First-principles data

compound	space group	expt.	method	remark	enthalpy of formation [eV/atom]
CdSrBaB₂O₆	#8	-	MACE-MPA-0 (machine-learned potential)	-	-2.6
In₂Rh	#123	-	HSE06	-	-0.5
zinc molybdenum oxide (ZnMoO₄)	#14	ZnMoO4 (P-1): formation enthalpy = -1139.7 kJ/mol	r²SCAN+D3(BJ)-ATM	-	-1.9
RuIrW₂	#139	-	RPA@r²SCAN	-	-0.1
Ga₂MgSiP₄	#121	-	r²SCAN	-	-0.5
In3Al2P2Bi3	R3m	-	GAM	-	0.3
Zn₂Pb₃STe₄	#8	-	PET-MAD-S 1.6 (machine-learned potential)	-	-0.4
GaTa₃B₃	#44	-	PET-OMAD-S (machine-learned potential)	doubtful: it relaxed to a cell whose proportions differ from the given one's by over 8%	-0.5
3R beta-CuCNS	-	-	r²SCAN	-	0.1
half-Heusler IrNbGe	-	-	PET-OMAD-S (machine-learned potential)	-	-0.6
CdLiSeCl	#160	-	rSCAN	doubtful: it includes the strain energy of another functional's geometry	-1.3
SnCoCa	#129	-	HSE06	-	-0.5
Zn₅Ni	#155	-	SevenNet-l3i5 (machine-learned potential)	-	-0.1
AlNiP	#216	-	PBEsol	-	-0.6
Sn₄MgSe₅	#12	-	OFR2	doubtful: it includes the strain energy of another functional's geometry	-0.6
HfZrSi	Ima2	-	HSE06	-	-0.8
SnZn₂Se₄	#111	-	PBEsol	-	-0.5
Sc3Zr	P4/mmm	-	PBEsol	-	0.0
Al₆Cu₂NbTi₃	#160	-	PBEsol	-	-0.4
AlTl₃In₃As₇	#160	-	PBEsol	-	-0.1
rhenium triboride (ReB₃)	#166	-	BLYP	-	-0.1
Al₄Cu₂PtIr	#35	-	PBEsol	-	-0.6
Ag5InF8	I-4	-	BLYP	doubtful: it includes the strain energy of another functional's geometry	-1.4
SnIrHfLi	#216	-	r²SCAN	-	-0.8